Computed values

ωB97M-V//ωB97X-D3(BJ) predicts that gaseous ReOCl2 (name: dichlorooxorhenium) has an energy change of the anion on relaxation from the neutral geometry of -0.12 eV.
ωB97M-V//ωB97X-D3(BJ) gives gaseous FeO(OH) (name: hydroxooxoiron) (remark: a ground state's spin is unsure) an energy change of the anion on relaxation from the neutral geometry of -0.13 eV.
ωB97M-V//ωB97X-D3(BJ) predicts that gaseous Ru(iPrCp) (name: (isopropylcyclopentadienyl)ruthenium) (remark: a ground state's spin is unsure) has an energy change of the anion on relaxation from the neutral geometry of -0.03 eV.
ωB97M-V//ωB97X-D3(BJ) gives gaseous Co(CO)(NO)(PH3) (name: carbonyl(nitrosyl)(phosphine)cobalt) (remark: spin-contaminated) an energy change of the anion on relaxation from the neutral geometry of -0.38 eV.
ωB97M-V//ωB97X-D3(BJ) gives gaseous MoOCl(NEtMe) (name: chloro(ethylmethylamido)oxomolybdenum) (remark: a ground state's spin is unsure) an energy change of the anion on relaxation from the neutral geometry of -0.15 eV.
ωB97M-V//ωB97X-D3(BJ) gives gaseous AuF2 (name: gold difluoride) an energy change of the anion on relaxation from the neutral geometry of -0.17 eV.
ωB97M-V//ωB97X-D3(BJ) predicts that gaseous WCp (name: (cyclopentadienyl)tungsten) (remark: a ground state's spin is unsure; a structure keeps a stray imaginary mode) has an energy change of the anion on relaxation from the neutral geometry of -0.01 eV.
ωB97M-V//ωB97X-D3(BJ) predicts that gaseous SnCl(NMe2) (name: chloro(dimethylamido)tin) has an energy change of the anion on relaxation from the neutral geometry of -0.29 eV.
ωB97M-V//ωB97X-D3(BJ) predicts that gaseous Zr(NMe2)2 (name: bis(dimethylamido)zirconium) (remark: a ground state's spin is unsure; spin-contaminated) has an energy change of the anion on relaxation from the neutral geometry of -0.11 eV.
ωB97M-V//ωB97X-D3(BJ) gives gaseous Mo(NtBu)2H (name: bis(tert-butylimido)hydridomolybdenum) (remark: a ground state's spin is unsure; spin-contaminated; lacks the spin-orbit correction) an energy change of the anion on relaxation from the neutral geometry of -0.40 eV.
ωB97M-V//ωB97X-D3(BJ) predicts that gaseous Co(EtCp)H (name: (ethylcyclopentadienyl)hydridocobalt) has an energy change of the anion on relaxation from the neutral geometry of -0.12 eV.
ωB97M-V//ωB97X-D3(BJ) gives gaseous Ir(NMe2) (name: (dimethylamido)iridium) an energy change of the anion on relaxation from the neutral geometry of -0.04 eV.